Simulation summary

germanium monoxide (No. 19) by r2SCAN => modulus of rigidity (G) 19 GPa, Young's modulus E 47 GPa
BiCdO2Cl (No. 11) by r2SCAN+D4 => formation enthalpy -1.4 eV per atom
Ca3PbSe4 (Pmmm) by r2SCAN+rVV10 => modulus of rigidity (G) 34 GPa, Young's modulus E 84 GPa
copper(I) tetracyanoborate (No. 215) by an optimally tuned hybrid (PBE-based) => tuned short-range exact-exchange admixture 24.9 %, Wannier function spread (tuning orbital) 1.68 Å²
monazite-type calcium selenate (No. 14) by r2SCAN+rVV10 => V/N 13 Å³ per atom
AgAlTe2 (I-42d) by r2SCAN => ε_inf 7.57, min. optical phonon freq. (Γ point) 32 1/cm, frequency of the highest optical mode at the Γ point (LO–TO splitting included) 329 1/cm
La2GaGe2 (No. 12) by phonons alone in r2SCAN, at 300 K => electron MFP at 300 K (r²SCAN, incl. SOC correction if any) 7.2 nm, electron-phonon resistivity ρ_e-ph at T = 300 K 87.31 uOhm cm
K2CrO3 (No. 36) by r2SCAN+U with the gap of HSE06, with independent particles => extinction coefficient k of the film at 248 nm 0.17, real part of the film's complex refractive index at 248 nm 1.72